compound & space group & theory & result \\
\hline
rhombohedral VNaF$_3$ & R3c & r2SCAN+U & maximum altermagnetic spin splitting 0.01 eV; energy by which the lowest altermagnetic ordering is favored over its best non-AM competitor 1.5 meV per magnetic atom \\
hexagonal Mn$_3$SeS$_2$ & P$\bar{6}$2m & r²SCAN & maximum altermagnetic spin splitting 0.95 eV; average AM spin splitting 0.190 eV; energy by which the lowest altermagnetic ordering is favored over its best non-AM competitor 36.1 meV per magnetic atom \\
monoclinic TcCoDy$_2$O$_6$ & P2$_1$/m & r²SCAN & maximum altermagnetic spin splitting 0.12 eV; average AM spin splitting 0.016 eV; energy by which the lowest altermagnetic ordering is favored over its best non-AM competitor 8.3 meV per magnetic atom \\
orthorhombic Co$_2$Li$_3$SbO$_6$ & - & r2SCAN+U & maximum altermagnetic spin splitting 0.19 eV; average AM spin splitting 0.030 eV; energy by which the lowest altermagnetic ordering is favored over its best non-AM competitor 3.8 meV per magnetic atom \\
monoclinic CoCuRbF$_6$ & Cc & r2SCAN+U & maximum altermagnetic spin splitting 0.29 eV; average AM spin splitting 0.086 eV; energy by which the lowest altermagnetic ordering is favored over its best non-AM competitor 35.3 meV per magnetic atom \\
monoclinic CoF$_3$ & C2/c & r2SCAN+U & maximum altermagnetic spin splitting 0.26 eV; average AM spin splitting 0.056 eV; energy by which the lowest altermagnetic ordering is favored over its best non-AM competitor 29.1 meV per magnetic atom \\
CoPd2F6 & P42/mnm & r2SCAN+U & maximum altermagnetic spin splitting 0.20 eV; average AM spin splitting 0.036 eV; energy by which the lowest altermagnetic ordering is favored over its best non-AM competitor 10.6 meV per magnetic atom \\
tetragonal Mn$_2$RbAsPo & I4mm & r²SCAN & maximum altermagnetic spin splitting 0.74 eV; average AM spin splitting 0.268 eV; energy by which the lowest altermagnetic ordering is favored over its best non-AM competitor 2.0 meV per magnetic atom \\
orthorhombic FeSbO$_4$ & Pnc2 & r2SCAN+rVV10 & maximum altermagnetic spin splitting 0.19 eV; average AM spin splitting 0.040 eV; energy by which the lowest altermagnetic ordering is favored over its best non-AM competitor 3.3 meV per magnetic atom \\
monoclinic PtPd$_2$Cu$_3$Tl$_2$O$_8$ & C2/c & r2SCAN+rVV10 & maximum altermagnetic spin splitting 0.34 eV; average AM spin splitting 0.061 eV; energy by which the lowest altermagnetic ordering is favored over its best non-AM competitor -4.7 meV per magnetic atom \\
orthorhombic MnCuLiTe$_2$ & Fdd2 & r²SCAN & maximum altermagnetic spin splitting 0.31 eV; average AM spin splitting 0.063 eV; energy by which the lowest altermagnetic ordering is favored over its best non-AM competitor 21.0 meV per magnetic atom \\
monoclinic Ga$_2$Co$_2$Se$_2$S$_3$ & C2 & r²SCAN & maximum altermagnetic spin splitting 0.31 eV; average AM spin splitting 0.057 eV; energy by which the lowest altermagnetic ordering is favored over its best non-AM competitor 10.8 meV per magnetic atom \\